Q: What does PBEsol on HSE06 geometries give for the La_Zr–C_O complex in m-ZrO₂ (charge 0, spin 1/2, on the O site with 4 Zr at a mean 2.21 Å, about C1 symmetry, nucleus: Zr with 6 O at 2.03 to 2.22 Å and 1 C at 2.54 Å, 2.54 Å from the atom with the most spin) (remark: the isotropic part is numerically unsure by about 3 MHz; the isotropic part lacks core polarization)?
A: The isotropic ⁹¹Zr hyperfine coupling a is -42.9 MHz.

Task: estimate the PBEsol on HSE06 geometries result for the N_O–F_O complex in ordered Hf₀.₅Zr₀.₅O₂ (No. 7) (polar orthorhombic phase, Hf and Zr in alternate (001) planes, charge +1, spin 1/2, on the O site with 1 Hf and 2 Zr at a mean 2.11 Å and the O site with 2 Hf and 1 Zr at a mean 2.11 Å, about C1 symmetry, nucleus: Zr with 6 O at 2.03 to 2.30 Å and 1 N at 2.22 Å, 2.22 Å from the atom with the most spin) (remark: this charge is never the stable one; the isotropic part is numerically unsure by about 3 MHz; the isotropic part lacks core polarization).
Answer: isotropic ⁹¹Zr hyperfine coupling a 7.93 MHz